Computed values

Calculations on Hf4GaN3 (space group P63/mmc) with LAK yield a N(E) within ~0.4 eV of EF of 0.210 states/eV per atom. With AM05, we obtain for HfZrN2 (space group P3m1) a N(E) within ~0.4 eV of EF of 0.318 states/eV per atom. With WC, we obtain for Mn2CoNi (space group Pmmm) (biaxially strained by +2.25% in the (100) plane, cell otherwise fixed) a N(E) within ~0.4 eV of EF of 1.299 states/eV per atom, a spin polarisation of the electronic states near the Fermi level of -19.38 % and a maximum local spin moment of 2.683 μB. With LDA, we obtain for PbSi5Ge6 (space group P3m1) a N(E) within ~0.4 eV of EF of 0.135 states/eV per atom. With r²SCAN, we obtain for Ti2GeSi3 (space group P2/c) a N(E) within ~0.4 eV of EF of 0.341 states/eV per atom. Calculations on W2Sn2SeTe7 (space group P3m1) with rev-vdW-DF2 yield a N(E) within ~0.4 eV of EF of 0.409 states/eV per atom. With PBEsol, we obtain for Ti2RhAl3 (space group Pmm2) a N(E) within ~0.4 eV of EF of 0.757 states/eV per atom. With revTPSS, we obtain for yavapaiite-type BaMoP2O8 (+2% uniaxial strain parallel to [001]) (remark: doubtful) a N(E) within ~0.4 eV of EF of 0.228 states/eV per atom and a spin polarisation of the electronic states near the Fermi level of 99.97 %. Calculations on Nb2CN (space group C2/m) (+3% uniaxial strain parallel to [100]) with PBE yield a N(E) within ~0.4 eV of EF of 0.366 states/eV per atom, a strain-induced change in total energy of 13.08 meV atom⁻¹ and an applied uniaxial stress (σ > 0 for tension) of 11.97 GPa. Calculations on VNb2TaO8 (space group Cmm2) with PBEsol yield a N(E) within ~0.4 eV of EF of 0.472 states/eV per atom, a spin polarisation of the electronic states near the Fermi level of 27.82 % and a maximum local spin moment of 1.936 μB. With PBE, we obtain for TiV2W3N6 (space group Imm2) a N(E) within ~0.4 eV of EF of 0.376 states/eV per atom. Calculations on Pb3ZrPtS7 (space group I4mm) with r²SCAN (remark: doubtful) yield a N(E) within ~0.4 eV of EF of 0.208 states/eV per atom.